Computed values

Crystal; Space group; Method; Result
monoclinic chromium vanadate; P2/c, #13; r²SCAN+U; density 4.81 g cm⁻³
LiCuO2; Fd-3m; r²SCAN+U+rVV10; "density 5.03 g cm⁻³; energy above the convex hull of competing phases 7 meV/atom"